Formula & Symmetry & Functional & Remark & Result \\
\hline
tetragonal Nb4GeB & No. 124 & r²SCAN & - & Nb 4d orbital occupancy per atom 4.2; Nb 4d-band center vs. E_F (occupied states) -2.27 eV; Ge 4s orbital occupancy per atom 1.2; Ge 4s-band center vs. E_F (occupied states) -9.63 eV; Ge 4p orbital occupancy per atom 2.8; Ge 4p-band center vs. E_F (occupied states) -3.84 eV \\
trigonal RbPdInCl6 & No. 149 & r²SCAN+rVV10 & - & ab-plane hole mass 24 mₑ \\
rhombohedral Rb4DyHo3Se8 & No. 166 & HSE06 & 4f levels left out & theoretical E_gap 2.71 eV \\
cubic MgHfPtCu & No. 216 & r²SCAN & - & absorptive part of the interband relative permittivity at 0.5 eV 70; absorptive part of the interband relative permittivity at 0.75 eV 39; absorptive part of the interband relative permittivity at 1 eV 31; absorptive part of the interband relative permittivity at 1.25 eV 22; absorptive part of the interband relative permittivity at 1.5 eV 13; absorptive part of the interband relative permittivity at 2 eV 6.6 \\
hexagonal Y10RuAg3 & No. 194 & r²SCAN & - & Y 4d orbital occupancy per atom 2.1; Y 4d-band center vs. E_F (occupied states) -1.25 eV; Ru 4d orbital occupancy per atom 7.6; Ru 4d-band center vs. E_F (occupied states) -2.30 eV; Ag 4d orbital occupancy per atom 9.7; Ag 4d-band center vs. E_F (occupied states) -4.99 eV \\
Ca6Mg23 & Fm-3m & r²SCAN & - & absorptive part of the interband relative permittivity at 3 eV 3.9; absorptive part of the interband relative permittivity at 5 eV 1.7 \\
monoclinic Ac2MgIrO6 & No. 14 & r²SCAN & - & magnetic moment 0.10 μB per atom \\
monoclinic KBiCrCl6 & No. 15 & r²SCAN+U+rVV10 & - & spin splitting between the valence band edges 1.96 eV; opposite-spin conduction band edge above the CBM 0.92 eV \\